Formula	Symmetry	Case	experiment	Functional	Remark	Result
BaF₈Sr₃	R3̄m	biaxially strained by -1% in the (0001) plane	-	WC	doubtful	hole mass (harmonic mean over directions) 2.857 m_e
CHfNTi	P4/mmm	biaxially strained by +0.5% in the (001) plane	-	GGA-PBE	-	volume 11.2 Å³/atom
CNZr₂	Pnma	-	-	r²SCAN	-	formation energy -1.39 eV/atom
ZrTi2GeO8	P2	+3% uniaxial strain along [010], other dimensions held	-	GGA-PBE	doubtful	hole mass (harmonic mean over directions) 3.723 m_e
Ga4SeS3	Pm	-	-	GGA-PBE	-	calculated smallest direct gap 2.029 eV
B2 CaPd	-	-	a = 3.518 Å (cP2)	GGA-PBE	-	density 5.500 g/cm³; mean distance to the nearest neighbour 3.063 Å; lattice constant a 3.537 Å; mean distance from the Ca site to its 8 nearest neighbours 3.063 Å
hexagonal-diamond Ge	P63/mmc	+2.4% biaxial strain in the (0001) plane	-	DFT-LDA	-	calculated band gap 0.00 eV
HfO₈TiZr₂	C222	[100] axis strained uniaxially by -3%	-	rev-vdW-DF2	-	mean electron effective mass 0.86 m_e